CdMgTe3Zn (space group P3m1), +1% biaxial strain in the (0001) plane by DFT-PBE → calculated direct band gap 0.955 eV